When the Ga$_{\mathrm{Si}}$-Pt$_{\mathrm{Si}}$ complex in diamond cubic elemental silicon (Fd$\bar{3}$m) (μ$_{tot}$(q = +1) = 0 μB, μ$_{tot}$(q = 0) = 1 μB) is calculated with HISS (remark: such barriers missed their lab check, and real ones can be far lower), the ΔE$_{b}$ for e⁻ capture (Marcus), initial charge state +1 is 0.79 eV and the activation barrier for capture of a hole at charge 0, Marcus model is 0.19 eV.